PBEsol at r2SCAN's lattice gives the complex formed by substitutional Zr on the Si site and substitutional N on the O site in low quartz (SiO2) (charge +1, C1 symmetry, atom: the defect's N, with 1 O, 1 Si and 1 Zr as neighbours) (remark: the structure may be metastable in r2SCAN) a single-atom (Einstein) wavenumber (stiffest axis, with all other atoms held) of 880 cm-1.